Simulation summary

ZrIn2 [I4_1/amd] / r2SCAN+rVV10 / shear modulus: 53 GPa / Young's modulus: 134 GPa
Cu5Co3GaAlO10 [R3m] / r2SCAN+U / shear modulus: 74 GPa / Young's modulus: 196 GPa
GaSnSbO6 [P4_2nm] / DFT (r2SCAN) / shear modulus: 107 GPa / Young's modulus: 275 GPa
HgF2 [Fm-3m] / DFT (r2SCAN) / shear modulus: 19 GPa / Young's modulus: 53 GPa
V3Si2O8 [Pc] / r2SCAN+U / shear modulus: 99 GPa / Young's modulus: 252 GPa
MgTaN2 [R-3m] / DFT (r2SCAN) / shear modulus: 165 GPa / Young's modulus: 401 GPa
Li2In2AlGe2As [Cc] / DFT (r2SCAN) / shear modulus: 41 GPa / Young's modulus: 99 GPa
Rb3Er2Cl9 [P-3m1] / r2SCAN+rVV10 / shear modulus: 11 GPa / Young's modulus: 27 GPa
ordered ZnSb0.5As0.5 [Pca2_1] / r2SCAN+rVV10 / shear modulus: 40 GPa / Young's modulus: 99 GPa
Ca2In13Sb [P4/mmm] / r2SCAN+rVV10 / shear modulus: 6 GPa / Young's modulus: 16 GPa
Cu9Sc5Se12 [P31m] / r2SCAN+rVV10 / shear modulus: 32 GPa / Young's modulus: 83 GPa
RuSb2S [P2_1/c] / DFT (r2SCAN) / shear modulus: 58 GPa / Young's modulus: 142 GPa
CsRbZrTe3 [P2_1/c] / DFT (r2SCAN) / shear modulus: 5 GPa / Young's modulus: 15 GPa
TiTaN2 [P6_3/mmc] / DFT (r2SCAN) / shear modulus: 190 GPa / Young's modulus: 474 GPa
Pb5SnTe6 [P-3m1] / vdW-DF-cx / shear modulus: 27.1 GPa / Young's modulus: 67.5 GPa
CrO2 [I4/m] / r2SCAN+rVV10 / shear modulus: 40 GPa / Young's modulus: 109 GPa